Calculated properties

When Sn2Ni3Cu2 (Cm) is calculated with HSE06 (remark: doubtful: it includes the strain energy of another functional's geometry), the formation energy from the elements is 0.1 eV per atom.
We ran PET-OMat-S (machine-learned potential) on lapieite (NiCuSbS3) and found that its formation energy from the elements is -0.3 eV per atom.
We ran r²SCAN+SOC on CuAgLi4 (Amm2) (remark: doubtful: it includes the strain energy of another functional's geometry) and found that its formation energy from the elements is 0.0 eV per atom.
When Rb2CuAgHfTe4 (C222) is calculated with SCAN (remark: doubtful: it includes the strain energy of another functional's geometry), the formation energy from the elements is -0.8 eV per atom.
When Ga2Al2B2AsP5 (C2) is calculated with HSE06, the formation energy from the elements is -0.3 eV per atom.
When AuLiH2 (R-3m) is calculated with optB86b-vdW (remark: doubtful: it includes the strain energy of another functional's geometry), the formation energy from the elements is -0.2 eV per atom.
When ZnKRbGe (Amm2) is calculated with SevenNet-0+D3(BJ) (machine-learned potential), the formation energy from the elements is -0.1 eV per atom.
We ran HSE06 on LiAg2PO4 (I-4) (remark: doubtful: it includes the strain energy of another functional's geometry) and found that its formation energy from the elements is -1.7 eV per atom.
When In2Pd2RuMg3Ge (Amm2) is calculated with PBEsol, the formation energy from the elements is -0.4 eV per atom.
We ran PBEsol on Mg3CaGe8O20 (Pm) and found that its formation energy from the elements is -2.1 eV per atom.
We ran r2SCAN on Ni3Pt5CoFe (Cm) (remark: doubtful: it includes the strain energy of another functional's geometry) and found that its formation energy from the elements is -0.2 eV per atom.
We ran PBEsol on vacancy-ordered double perovskite rubidium hexabromostannate and found that its formation energy from the elements is -1.4 eV per atom.